formula  system  functional  remark  result
alpha-cristobalite SiO2 (101) surface carrying 4.9 × 10¹⁴ single silanols/cm²  band of the O-H stretch of hydrogen-bonded OH bonded to Si (the higher in wavenumber of 2 such; one mode per cell) at the reacting site before the step Zr-O-H* + HfCl4 → Zr-O-HfCl3* + HCl (earlier: ZrCl4 binds at O-H and loses Cl as HCl, then H2O replaces the grafted group's Cl with OH, releasing HCl (three times)), 1.6 nm² cell  GGA-PBEsol  not checked against measurements; rough, from few k-points  per-cell infrared absorption intensity summed over x and y in the surface plane 1000 km/mol
β-Si3N4(0001) functionalized with NH2 at 6.0/nm² and NH at 6.0/nm²  gain peak (mostly the antisymmetric N-H stretch of hydrogen-bonded NH2 bonded to Si) in the infrared difference spectrum (after less before, reacting groups only, field normal to the surface, 20 cm-1 line width) of the step N-H* + Si(nPr)(OMe)3 → N-Si(nPr)(OMe)2* + MeOH, 1.5 nm² cell  r2SCAN+rVV10  such values missed their lab check in r2SCAN+rVV10; the product may have lower forms  harmonic wavenumber 3584 cm-1
TS3 structure on the aqueous-phase pathway for Si–O scission of Si(OSiH3)F2-OSiH3 (a molecular model of SiO2) by the OH⁻ anion  6 further explicit waters, etchant at 1 mol/L, associative path; at this point: 2 H transfers  ωB97M-V/SMD//B3LYP-D4  -  Si-O Wiberg bond order (bond to the leaving group) 0.49; net atomic charge of the silicon centre from intrinsic atomic orbitals 1.86 e; leaving-oxygen IAO charge -0.99 e
O vacancy near the interface of orthorhombic Hf0.5Zr0.5O2(100) on amorphous Al2O3  5.9 Å into the orthorhombic Hf0.5Zr0.5O2 from interface 1, at a site bonded to 1 Hf + 2 Zr  HISS  one site in one model; the same calculation in HSE06 missed its lab check  Hubbard U of the defect level, U_eff, with q = 0 as the middle charge state 1.05 eV; Hubbard U of the defect level, U_eff, with q = -1 as the middle charge state -0.06 eV
the aqueous cleavage of the Si-O bond of SiF3-OSiH3 (a cluster model of SiO2) by OH⁻  4 further explicit waters, etchant at 1 mol/L, an alternative to the lowest path found, associative path  DLPNO-CCSD(T)/CBS//B3LYP-D4 plus ωB97M-V/SMD solvation  this method missed its lab check; rough, as a constrained structure stands in for a saddle  effective activation Gibbs energy at 25 °C (maximum rise above the lowest preceding minimum, reactants included) 77.1 kJ mol⁻¹
hydroxylated h-La2O3(0001) with 10.0 OH nm⁻²  Cl atom (bonded to La of the surface; accepting 4 H bonds from O; one of 2 alike) of reacted SiH2Cl2 (split into SiH2 (on O) and 2 × Cl (on La)), coverage 0.83 per nm²  PBEsol ΔSCF on r2SCAN+rVV10 geometries  not checked against measurements; one of several forms of this termination; the surface is metastable, as it has a lower form; other products may be lower; a little less sure, as it converged slowly  Cl 2p3/2 BE shift (reference: Cl attached to Si in SiH2Cl2 vapor) -4.53 eV
amorphous HfO2 film on a monolayer of WSe2  Hf atom (bonded to 6 O at 1.98 to 2.34 Å; 2.4 Å from the defect's centre; 2.5 Å into the amorphous HfO2 from the interface) at an O vacancy (charge +2; 1.5 Å into the amorphous HfO2 from the interface) in a stack  PBEsol ΔSCF on HSE06+D3(BJ) geometries  atoms' shifts narrowly missed their lab check; one small model of the interface; includes a wider rearrangement of the stack; the frozen core made Hf's shifts 21% too large in test molecules  Hf 4f core-level shift relative to the same atom in the defect-free structure 0.50 eV; initial-state contribution to the Hf 4f core-level shift relative to the same atom without the defect 0.49 eV; final-state contribution to the Hf 4f core-level shift relative to the same atom without the defect 0.01 eV
m-HfO2  Li interstitial neighboring Al replacing Hf, charge 0, atom: Al with 5 O at 1.82 to 2.01 Å and 1 Li at 2.37 Å, part of the defect  r²SCAN  -  ground-state Bader charge of Al 2.50 e
a-In–Ga–Zn–O with cation ratio In:Ga:Zn = 1:3:6  H atom (neighbours Zn at 1.56 Å (which has 3 O), Zn at 1.75 Å (2 O); nearest O at 2.81 and 2.85 Å) at an O vacancy holding one H (charge 0; as H on metal; the missing O was bonded to 1 Ga and 3 Zn; nearest metals Zn at 1.5 Å, Zn at 1.9 Å, Zn at 2.3 Å, Ga at 2.5 Å and In at 3.6 Å)  LAK on r2SCAN geometries  not checked against measurements; a learned potential made the glass; it may ionize in a larger cell; this form is never the stable one in HSE06  ¹H Fermi contact hyperfine coupling 55.8 MHz; ¹H hyperfine coupling tensor principal component (smallest in magnitude) 51.3 MHz; ¹H hyperfine coupling tensor principal component (intermediate in magnitude) 52.0 MHz; ¹H A-tensor principal value (largest by absolute value) 64.2 MHz
H adatom on Al-terminated θ-CuAl2(001) with 7.5 I per nm² preadsorbed  1.46 nm² cell  rev-vdW-DF2  the surface itself rearranges; may include a further rebuilding of the surface  minimum bond length from adsorbed-species hydrogen to surface aluminum 1.69 Å
reaction Ti(N(CH3)2)2Cl2* → Ti(CH3NCH2)(N(CH3)2)Cl2* + H* on Al-terminated γ-TiAl(110) precovered with 3.7 CH3CH(CH2)CH3 per nm²  1.37 nm² cell  r2SCAN+rVV10//rev-vdW-DF2  the same calculation in rev-vdW-DF2 missed its lab check on clean surfaces' barriers; the barrier may be too high, as the path starts above the reactants' lowest state; the surface itself rearranges; the energy of spin polarization is rev-vdW-DF2's; the layer rearranges into a higher form than its reference, and a lower one may exist; may include a further rebuilding of the surface; the slab's lower magnetic state isn't used  apparent activation barrier, referenced to the gas-phase reactant 1.57 eV
GaEt3 adsorbed on bare Ni(111)  coverage 1.20 per nm², reacted: split into GaC2H5 (on Ni) and 2 × C2H5 (on Ni), 2 Ga-C bonds opened  vdW-DF2  the same calculation in r2SCAN+rVV10 missed its lab check; other products may be lower  reactive adsorption energy from the gas (negative if exothermic) -1.54 eV
an O vacancy with added S near the interface of amorphous SiO2 on amorphous InGaZnO4  3.3 Å into the amorphous InGaZnO4 from interface 1  HSE  one site in one model; the glass itself may hold the carrier; the passivant doesn't stay bonded at the defect; includes a wider rearrangement of the stack; an unsure charge correction; this method missed its lab check  thermodynamic transition level ε(+6/0) relative to the valence band maximum of amorphous InGaZnO4 2.49 eV
an uncharged 180° domain wall in an SnS-type monolayer of SnGeS2 (Ge and S above, Sn and S below)  started on a row with an upper metal, two walls per 10 cells  GGA-PBEsol  not checked against measurements; the wall may be at a saddle, and functionals differ widely  wall line energy γDW (negative values indicate a preference for stripes) 46.67 meV/Å; wall width (steepest-slope definition, between rows) 6.7 Å; ratio of the peak polar displacement between domain walls to that of the monodomain layer 1
amorphous In-Ga-Zn oxide (In:Ga:Zn = 2:3:1)  O atom (bonded to 1 In and 2 Ga; 3.36 Å from the defect) at interstitial H (charge -1; as a hydroxyl; nearest metals In at 2.6 Å, Ga at 2.6 Å, In at 2.7 Å, Ga at 2.8 Å and In at 2.8 Å)  r²SCAN  not checked against measurements; a learned potential made the glass; metals trap two of the electrons, and in HSE06 such forms are almost never as stable as charge +1; includes a lasting rearrangement of the glass; without the cell's charged background, about 0.2 eV higher per unit of positive charge; with the core hole its sign may differ  ΔEB(O 1s, initial state) with respect to the pristine-film O average -0.63 eV; O 1s binding energy shift in the initial-state approximation, relative to the same atom without the defect -1.28 eV
N vacancy plus F close to the interface between Si3N4 and a polar face of GaN  1.2 Å into the amorphous Si3N4 from interface 1, the Ga face, (0001), of GaN against Si3N4  HISS  one site in one model; the same calculation in HSE06 missed its lab check  thermodynamic charge transition level ε(+2/0) referenced to the GaN valence band maximum 2.76 eV